First-principles data

Calculations on CN2Sr (#140) with HSE06 yield an energy of formation of -0.80 eV per atom. When CN2Sr (phase not stated) is measured, the formation enthalpy is -72.5 kcal/mol (298 K). Calculations on BeLiN (#194) with r2SCAN+rVV10 yield a density of 2.17 g/cm³ and a cohesive energy of 4.42 eV/atom. With DD-r2SCANH with spin-orbit coupling, we obtain for AsBaNa (#186) a calculated band gap of 1.52 eV. With r2SCAN, we obtain for scheelite-type EuMoO4 a net moment of 1.17 μB per atom. Calculations on A-site-ordered perovskite CaCu3O12Ru4 with r2SCAN yield a density of 6.75 g/cm³, an energy above competing phases of 2 meV/atom, a cohesive energy of 4.93 eV/atom and a states at Fermi level of 0.31 per eV per atom. With PBE, we obtain for Nd3MgRu2 (P4/mmm) an energy of formation of -0.10 eV per atom. Calculations on BC2N (#6) (orbitals: B C N) with r2SCAN+rVV10 yield a share of N p at the bottom of a free layer's empty states of 27 %. With r2SCAN, we obtain for Ba2CuF6Li (#225) a bulk modulus of 78 GPa. Calculations on CuO (#180) with r2SCAN+rVV10 yield an energy of formation of -0.72 eV per atom. Measurements on CuO (C2/c) find a formation enthalpy of -37.1 kcal/mol (298 K). With r2SCAN+U, we obtain for Br3I3MnTc (#143) a calculated band gap of 1.08 eV. Calculations on CeS2Y (#166) with PBE yield a largest atomic moment of 0.78 μB, a magnetisation of 0.00 T, a size of the spin polarisation at Fermi level of 0.0 % and a lead of parallel spins over the best other order of -3 meV per magnetic atom. With r2SCAN, we obtain for Ni2Re (#194) a volume of 11.6 Å³ per atom. With PBEsol+DMFT at 600 K with a fixed double counting, paramagnetic, we obtain for NiS8Zr4 (#156) (double counting: fixed, kelvin: 600) a paramagnet's gap by DMFT of 0.0 eV, a mass enhancement by DMFT of 3.0, an electronic heat capacity coefficient γ by DMFT, per formula unit of 5.7 mJ/(mol K²), a paramagnet's largest lasting local moment along one axis by DMFT of 0.7 μB and a largest instantaneous local moment along one axis by DMFT of 1.05 μB. With HSE06, we obtain for BiLuO (#129) a net moment of 0.00 μB per atom. With r2SCAN with independent particles and HSE06's gap, at 589 nm, we obtain for Ca3P4Sr3 (#156) (gap: HSE06, wavelength: 589, thickness: 500) a refractive index at 589 nm, if that lies below the direct gap of 2.75 and a birefringence at 589 nm, if that lies below the direct gap of 0.063. With r2SCAN, we obtain for eta-CMo (#194) a bulk modulus of 340 GPa.